CaCr₄P₄O₁₆ (P1) by r2SCAN+U → conduction-band effective mass 4.80 m_0
NbIr₂Si (Cmcm) by r2SCAN → CIE 1976 lightness 80, a* value 1, b* (CIELAB color) 2, CIELAB chroma C* 2
AgNaRb₂Cl₅ (Cmc2₁) by r2SCAN+rVV10 → formation enthalpy -1.7 eV per atom
NpNaSeS (R3m) by r2SCAN+rVV10 → conduction-band effective mass parallel to the ab plane 0.40 m_0, electron effective mass along the c axis 3.1 m_0
Ti₄Rb₂H₃F₂₁ (P-1) by r2SCAN → linear pressure coefficient of Eg -77.0 meV/GPa, calculated band-gap deformation potential dE_g/d ln V 0.85 eV, calculated derivative of the smallest direct gap with respect to ln V 0.81 eV, bulk modulus B 11.1 GPa
ZnAuPdNi (F-43m) by r2SCAN → Zn 3d electron count per atom (filled states) 10, centre of gravity of the occupied Zn 3d states with respect to the Fermi energy -7.50 eV
Ga₃PtSr₂ (Pmm2) by r2SCAN → Fermi-level density of states 0.54 per eV per atom
Pt₃Pd₂Co₂ (C2/m) by r2SCAN → elastic tensor component C44 123 GPa, elastic tensor component C55 78.2 GPa, elastic tensor component C66 107 GPa, elastic tensor component C15 -25.9 GPa, elastic tensor component C25 -10.4 GPa, elastic tensor component C35 11.0 GPa
GaPd₂SrGe (P4/nmm) by r2SCAN → plasma energy ħω_p 5.06 eV, Fermi velocity vF (rms) 6.07 ×10⁵ m/s, ρ·λ 12.1 ×10⁻¹⁶ Ω m², ωp,min 4.03 eV, maximum Drude plasma frequency 5.50 eV, best-axis ρλ 10.0 ×10⁻¹⁶ Ω m²
Zn₂Pd₉Mn (P4/mmm) by r2SCAN → volume per atom 15 Å³ per atom
TiZrCN (R3m) by r2SCAN → interband ε2 at 0.5 eV 14, interband ε2 at 0.75 eV 4.1, interband ε2 at 1 eV 4.9, interband ε2 at 1.25 eV 4.6, interband ε2 at 1.5 eV 4.0, interband ε2 at 2 eV 3.8
PbHfSi2O7 (C2) by r2SCAN shifted to the HSE06 gap → n∞ 1.89, electronic dielectric constant 3.58, 589 nm refractive index 1.92, birefringence Δn at long wavelengths 0.067, birefringence Δn at 589 nm 0.071, Abbe value 39